Q: What does HSE give for a P_O center in baddeleyite-type HfO₂ (charge 0, spin 1/2, on the O site with 3 Hf at a mean 2.08 Å, about C1 symmetry, nucleus: O with 3 Hf at 2.06 to 2.15 Å, 3.12 Å from the atom with the most spin) (remark: this charge is never the stable one)?
A: The net p spin on the atom (in its PAW sphere) is 0.014 electrons.

Task: estimate the HSE result for a N_O center in α-quartz SiO₂ (charge 0, spin 1/2, about C1 symmetry, nucleus: N with 2 Si at 1.70 to 1.71 Å, part of the defect and with the most spin).
Answer: net p spin on the atom (in its PAW sphere) 0.545 electrons